First-principles data

We ran LDA on Zn/Hf co-doped rocksalt GaN with 16.7% Zn and 16.7% Hf on the cation sites (zero external stress, random alloy modelled by one Ga32Zn8Hf8N48 SQS) (remark: not checked against measurements) and found that its cell length a is 4.269 Å.